DFT results

Crystal; Case; Functional; Total dipole moment [D]
gaseous Si(NMe2)3(NEtMe); name: tris(dimethylamino)(ethylmethylamino)silane; ωB97M-V without VV10//ωB97X-D3(BJ); 0.09